First-principles data

Q: What does PBE0-D3(BJ) give for the gas-phase reaction Cu(hfac)(PEt3) → Cu(hfac) + PEt3 (hfac: hexafluoroacetylacetonato)?
A: The Cu-P distance to the leaving ligand in the reactant is 2.136 Å, the total Wiberg-Mayer bond order to the leaving ligand is 0.56, the relaxed force constant of the bond that breaks is 170 N/m, the Bader charge on the leaving ligand in the reactant is 0.27 e and the electronic dissociation energy to unrelaxed fragments is 238 kJ/mol.